rutile germanium dioxide, substitutional Al on the Ge site neighboring substitutional Ga on the Ge site, charge -1, spin 1/2, about Cs symmetry, nucleus: Ge with 6 O at 1.83 to 1.95 Å, 1.95 Å from the atom with the most spin by DD-PBE0 on HSE06 geometries (remark: the isotropic part lacks core polarization) → a_iso(⁷³Ge) 8.37 MHz, ⁷³Ge axial hyperfine parameter b (defined by A∥ = a + 2b) 0.30 MHz